the amorphous-SiO₂/mostly crystalline HfO₂ interface with an oxide layer of Ta and Ca in a 75:25 ratio was studied in DFT-r2SCAN (remark: a learned potential made the glass), where its ΔVth equals -0.268 V, its extra thickness equals 3.000 Å and its E_form per cation w.r.t. crystalline oxide equals -0.116 eV.
Within r²SCAN+rVV10, an α-W(110)/cubic Pr₂O₃(110) stack (remark: this method failed a lab check: work of separation) is found to have an ideal work of separation of 1.58 J m-2.